Calculated properties

Within r²SCAN, LaCuSnS$_3$ (space group P2$_1$/m) is found to have a quadrupole coupling size (Cu) of 9.81 MHz, a highest NQR line (Cu) of 5.58 MHz, a field gradient Vzz (Sn) of -18.1 ×10²¹ V/m² and a field gradient's asymmetry (Sn) of 0.05.

Within r2SCAN+rVV10, SrZnAsCl (space group R-3m) is found to have a field gradient Vzz (Sr) of 1.10 ×10²¹ V/m², a field gradient's asymmetry (Sr) of 0.00, a quadrupole coupling size (Sr) of 8.12 MHz, a highest NQR line (Sr) of 1.35 MHz, a field gradient Vzz (Zn) of 0.018 ×10²¹ V/m² and a field gradient's asymmetry (Zn) of 0.00.

Within r2SCAN+rVV10, CaSiSe3 (space group P21/c) is found to have an electrons per atom (filled shells, Si 3p) of 2.3, an electrons per atom (filled shells, Se 4p) of 4.8 and a band centre from the valence band top (filled shells, Se 4p) of -2.22 eV.

Within r²SCAN, Au5Al (space group C2/m) is found to have a mean Bader basin volume (Au) of 19.3 Å³ and a mean Bader basin volume (Al) of 5.9 Å³.

Sc4Pd2AgIn (space group R-3m) was studied in r²SCAN, where its elastic constant (C11) equals 146 GPa, its elastic constant (C12) equals 83.4 GPa, its elastic constant (C13) equals 70.0 GPa, its elastic constant (C33) equals 156 GPa, its elastic constant (C44) equals 31.9 GPa and its elastic constant (C14) equals -6.7 GPa.

Within r²SCAN, Mn$_2$FeSnN (space group P4/mmm) is found to have a mean Bader charge (Mn) of 0.79 e, a mean Bader charge (Fe) of 0.56 e, a mean Bader charge (Sn) of -0.52 e and a mean Bader charge (N) of -1.61 e.

Rh$_2$NiGe (space group Fmmm) was studied in r²SCAN, where its permittivity at 633 nm (ε1) equals -1.0 and its permittivity at 633 nm (ε2) equals 30.

Within r2SCAN+rVV10, C$_{10}$H$_{16}$N$_6$O$_4$S (space group P-1) is found to have a mean Bader charge (C) of 0.49 e, a mean Bader charge (H) of 0.32 e, a mean Bader charge (O) of -1.37 e, a mean Bader charge (N) of -1.33 e and a mean Bader charge (S) of 3.37 e.

Mg3ZnO4 (space group Cm) was studied in r²SCAN, where its gap slope with pressure equals 26.0 meV/GPa, its calculated gap slope with log volume equals -3.32 eV, its calculated least direct gap slope with log volume equals -3.32 eV and its hydrostatic bulk modulus equals 128 GPa.

Mg6AuIn3 (space group P21/m) was studied in r²SCAN, where its electrons per atom (filled shells, Au 5d) equals 9.8, its band centre from the Fermi level (filled shells, Au 5d) equals -5.23 eV, its electrons per atom (filled shells, In 5s) equals 1.5, its band centre from the Fermi level (filled shells, In 5s) equals -5.43 eV, its electrons per atom (filled shells, In 5p) equals 2.9 and its band centre from the Fermi level (filled shells, In 5p) equals -2.91 eV.

Sr$_3$CuSb$_2$O$_9$ (space group C2/m) was studied in r2SCAN+U, where its quadrupole coupling size (Sb) equals 69.9 MHz and its highest NQR line (Sb) equals 19.7 MHz.

Hf$_2$ZrNi$_4$Ge$_2$Si$_2$ (space group Immm) was studied in r²SCAN (remark: metallic, and in good metals electrons carry most of the heat), where its bulk over shear modulus equals 1.58, its longitudinal sound speed equals 5.94 km/s, its transverse sound speed equals 3.48 km/s, its mean sound speed equals 3.86 km/s, its Debye temperature equals 473 K and its minimum lattice thermal conductivity equals 1.2 W/(m K).